r²SCAN run on Hf4Zr3B2N6 in C2/m, spin-unpolarized finished: density = 9.23 g/cm³, cohesive energy = 7.13 eV/atom, states at Fermi level = 0.061 per eV per atom
r²SCAN run on TaPt2 in Cmcm, (010) surface finished: surface energy = 1.94 J/m2
r²SCAN run on TcSb2 in Pnnm finished: shear modulus = 68 GPa, Young's modulus = 170 GPa
the study of a defect in HSE06 (with r2SCAN's lattice and size correction) run on Ca3MgO4 in Cmmm, Ir on Mg's site finished: defect's donor level by HSE06, below the conduction-band bottom = 2.15 eV, defect's acceptor level by HSE06, above the valence-band top = 4.19 eV, defect's deepest level by HSE06, from the nearer band edge = 2.15 eV